Computed values

HSE06 run on Ra2TeF2 in I4/mmm finished: calculated lowest direct bandgap = 3.307 eV
HSE06 run on CdRb2F4(001) in I4/mmm, 6.9 Å thick finished: calculated lowest direct bandgap = 6.645 eV
HSE06 run on Rh2O3(II)-type gallia(010), 5.0 Å thick finished: calculated lowest direct bandgap = 2.917 eV; vs experiment: bulk Ga2O3 (β, C2/m): smallest direct gap = 4.9 eV (ARPES)
r²SCAN run on ZnCaBaP2(100) in Cmc2_1, 6.3 Å thick finished: calculated lowest direct bandgap = 0.914 eV